rhombohedral La8As3P3N (R-3m, #166), As_{P}[0] center, 30-atom simulation cell, with respect to the elemental phases by r²SCAN+SOC (remark: doubtful: it includes the strain energy of another functional's geometry) → energy of formation 0.05 eV
hexagonal Pt3Ag (P-6m2, #187), C_{i}[0] center, Pt-rich limit, 36-atom supercell by r2SCAN → energy of formation 1.42 eV